Computed values

ZrTi, (100) film, t_film ≈ 8 Å, surface ∥ parent {11-20}_hex, Nb replacing the outermost Ti / DFT-LDA / density of states within about 0.2 eV of the Fermi energy 1.384 states/eV per atom
rhombohedral TaSTe [R3m, No. 160], sheet, 1L / LDA (VWN) / density of states within about 0.2 eV of the Fermi energy 0.789 states/eV per atom
hexagonal Ni2PAs [P-6m2, No. 187] / DFT (PBEsol) / density of states within about 0.2 eV of the Fermi energy 0.492 states/eV per atom / mean Fermi velocity ⟨vF⟩ 5.649 10⁵ m/s / modulus of rigidity (Hill average) 56.56 GPa / aggregate Young's modulus Y (VRH) 152.6 GPa / stiffness matrix element C11 240.7 GPa / stiffness matrix element C12 150.6 GPa
Li2AgP [P63/mmc], (0001) surface, 11.5 Å film / DFT (PBEsol) / density of states within about 0.2 eV of the Fermi energy 0.079 states/eV per atom
Pt3Ti, (111) film, t ≈ 9 Å, outermost Pt atoms replaced with Ni / DFT (PBEsol) / density of states within about 0.2 eV of the Fermi energy 0.683 states/eV per atom
hexagonal PbTaSe2(11-20) surface [P-6m2, No. 187], 5.1 Å thick film / PW91 / density of states within about 0.2 eV of the Fermi energy 0.564 states/eV per atom
tetragonal Ru2LaP2 [I4/mmm, No. 139] / DFT (PBE) / density of states within about 0.2 eV of the Fermi energy 0.541 states/eV per atom
D019 Ti3In [P63/mmc] / DFT (PBEsol) (remark: doubtful) / density of states within about 0.2 eV of the Fermi energy 0.867 states/eV per atom
tetragonal ZnBeCaGe2(100) surface [P4/nmm, No. 129], 8.1 Å thick film / DFT (PBE) / density of states within about 0.2 eV of the Fermi energy 0.256 states/eV per atom
δ-Al3Pd2(0001) surface [P-3m1, No. 164], 5.2 Å thick film / DFT-LDA / density of states within about 0.2 eV of the Fermi energy 0.362 states/eV per atom
delta-SnAu(10-10) surface [P6_3/mmc, No. 194], 15.3 Å thick film / r2SCAN meta-GGA / density of states within about 0.2 eV of the Fermi energy 0.415 states/eV per atom
rhodium silicide (RhSi), (010) film, ca. 9 Å thick / DFT (PBE) / density of states within about 0.2 eV of the Fermi energy 0.312 states/eV per atom
ZrSSe [R3m] / DFT-LDA (remark: doubtful) / density of states within about 0.2 eV of the Fermi energy 0.214 states/eV per atom
monoclinic Au2Cu [C2/c, No. 15] / DFT (PBEsol) / density of states within about 0.2 eV of the Fermi energy 0.292 states/eV per atom
tetragonal Ga3PdLa(100) surface [I-4m2, No. 119], 8.5 Å thick film / DFT-LDA / density of states within about 0.2 eV of the Fermi energy 0.423 states/eV per atom
hexagonal CuPt(11-20) surface [P-6m2, No. 187], 5.5 Å thick film / DFT (PBE) (remark: doubtful) / density of states within about 0.2 eV of the Fermi energy 0.749 states/eV per atom
rhombohedral AlTa(11-20) surface [R-3m, No. 166], 8.8 Å thick film / DFT (PBEsol) / density of states within about 0.2 eV of the Fermi energy 0.756 states/eV per atom
orthorhombic NiIrSi2(010) surface [Pmc2_1, No. 26], 11.9 Å thick film / DFT (PBE) / density of states within about 0.2 eV of the Fermi energy 0.351 states/eV per atom
orthorhombic titanium monosilicide (TiSi) [Cmmm, No. 65], (010) surface, 8.4 Å thick film / DFT (PBEsol) / density of states within about 0.2 eV of the Fermi energy 0.874 states/eV per atom
ZrHf, (11-20) film, t ≈ 10 Å, outermost Hf atoms replaced with Ga / DFT (PBEsol) / density of states within about 0.2 eV of the Fermi energy 1.273 states/eV per atom
PdNiGeSi, (100) film, about 8 Å thick (on the ordered crystal's own axes), with Zr for the outermost Ge / optB88-vdW / density of states within about 0.2 eV of the Fermi energy 0.319 states/eV per atom
trigonal Al3Cu2(0001) surface [P-3m1, No. 164], 15.0 Å thick film / DFT-LDA (remark: doubtful) / density of states within about 0.2 eV of the Fermi energy 0.306 states/eV per atom
rock-salt yttrium bismuthide(001) surface, 19.0 Å thick film / RPBE / density of states within about 0.2 eV of the Fermi energy 0.122 states/eV per atom
cubic molybdenum (Mo) [Im-3m, No. 229] / revPBE / density of states within about 0.2 eV of the Fermi energy 0.622 states/eV per atom / mean Fermi velocity ⟨vF⟩ 7.962 10⁵ m/s